{"compound": "NiMnN2", "space_group": "#122", "system": "(110) face, 4.5 Å thick", "method": "PBEsol", "work function [eV]": 4.90}
{"compound": "B2 PdAl", "space_group": "Pm-3m", "system": "Ge substituting for Pd, 1 in 16", "method": "PBEsol", "remark": "doubtful", "substitution energy [eV]": 2.32}